First-principles data

reaction of adsorbed TiBr4 with adsorbed SiCl3 to adsorbed TiBr3 and adsorbed SiBrCl3 on Si/Ti-terminated C54-TiSi2(131) (axes a < b < c) / rev-vdW-DF2 (remark: further bonds break past the saddle) / Br-Si distance in the transition state (forming bond): 2.66 Å / magnitude of the transition state's imaginary frequency (rigid slab): 51 cm-1 / net Bader charge on the adsorbate in the transition state: -1.44 e / zero-point correction to the forward barrier: -0.01 eV